First-principles data

triclinic SbGaTe<sub>3</sub> (P-1), neutral Sb<sub>Te</sub> center (site 2 of 3), 30-atom cell by HSE06+D3(BJ) → computed widest gap near the Fermi level 0.425 eV, computed gap between filled and empty levels 0.000 eV
orthorhombic IrLaCa<sub>2</sub> (Pnma) by r²SCAN → formation energy -0.42 eV/atom
tetragonal PdRh<sub>3</sub>(1 0 0) slab (I4/mmm), 5.7 Å film by r²SCAN → work function 5.03 eV
monoclinic Pt<sub>3</sub>TeSe<sub>4</sub>S (Cm) by HSE06+D3(BJ) → density of states within about 0.4 eV of the Fermi level 0.138 states/eV per atom